Computed values

1. Ca2V2S3O3 (space group Fmm2): GGA-PBEsol (remark: not the ground state; doubtful: differences from other cells or methods may come from unequal k-meshes, smearings or other settings) largest spin moment on one atom 0.673 μB
2. Mo3Se2S2Te2 (space group Cm), at 4.5 GPa: r²SCAN+SOC hole mass (harmonic mean over directions) 0.804 m_e
3. V2Ni7 (space group C2/m): r²SCAN mean distance from the V site to its 16 nearest neighbours 2.721 Å
4. SrBiSbB2O7 (space group R3): SCAN hole mass (harmonic mean over directions) 1.544 m_e
5. Sc2CoAl4Ge2 (space group I4/mmm), -3.6% biaxial strain in the (100) plane: AM05 calculated band gap 0.0 eV
6. Pb2CdCl6 (space group P-31m): RS-DDH calculated smallest direct gap 4.883 eV
7. HfZrTi2Se8, isolated sheet, in-plane uniaxial ε = -0.5%, ⊥ shortest lattice translation: HSE lattice constant a 7.340 Å, lattice constant b 12.64 Å, mean distance to the nearest neighbour 2.581 Å, height between the outermost atoms 3.113 Å, shortest distance from Ti to its first shell of neighbours 2.563 Å, longest distance from Ti to its first shell of neighbours 2.574 Å
8. CoAu5In2 (space group Pmm2): GGA-PBEsol formation energy 0.0 eV per atom
9. Sr3TiSiO7 (space group I4mm): HSE volume 12 Å³ per atom
10. Ca3C (space group Cmme): HSE density of states within about 0.2 eV of the Fermi level 0.594 states/eV per atom
11. C22H12S4 (space group P-1): r²SCAN+rVV10 (remark: doubtful: the cell isn't fully relaxed) mean electron effective mass 3.43 electron masses
12. Co5Pt4Ni (space group Pmmm): GGA-PBEsol lattice constant a 2.630 Å, lattice constant b 3.626 Å, lattice constant c 13.06 Å, density 15.12 g/cm³, mean distance to the nearest neighbour 2.523 Å
13. Gd2B3C2 (space group Cmmm): r²SCAN volume 12 Å³ per atom
14. BaPdS3 (space group P6_3/mmc): N12 volume 22 Å³ per atom
15. C4H7BrINTe2 (space group Cc), uniaxial [001] strain of +2%, laterally clamped: PET-OMat-S (machine-learned potential) energy relative to the unstrained cell 0.267 meV/atom, uniaxial stress, positive in tension 0.165 GPa
16. Ru5Rh (space group C2/m), ε_biax = +1.2% in the (001) plane: SevenNet-0 (machine-learned potential) volume 14 Å³ per atom
17. vanadium ditelluride (space group P6_3mc): LDA density of states within about 0.2 eV of the Fermi level 0.819 states/eV per atom, spin polarisation near the Fermi level 36.39 %, largest spin moment on one atom 1.075 μB
18. Fe3Al5 (space group P4/mmm): r²SCAN lowest optical phonon at the zone centre (negative if imaginary) 142.7 cm⁻¹
19. CaNi2GeSi (space group P4/nmm), on the lattice of CaPt2GeSi: r²SCAN calculated band gap 0.0 eV
20. YMnFeGe2 (space group I-4m2), +1.5% biaxial strain in the (001) plane, other dimensions held: r²SCAN (remark: doubtful) orbital moment of the most magnetic element 0.013 μB, energy relative to the unstrained cell 5.243 meV/atom, mean in-plane stress, positive in tension 3.054 GPa
21. In3AlAs2Sb2 (space group Amm2), cell parameters taken from In3AlP2Sb2: HSE calculated smallest direct gap 0.659 eV
22. Ga2Al2BP5 (space group R3m): HLE17 hole mass (harmonic mean over directions) 0.311 m_e
23. Ag4Zn2SnSiO8 (space group P1), ε_biax = -0.8% in the (100) plane: evGW0@r²SCAN calculated smallest direct gap 1.638 eV
24. Fr4MgP2 (space group R-3m): HSE formation energy -0.3 eV per atom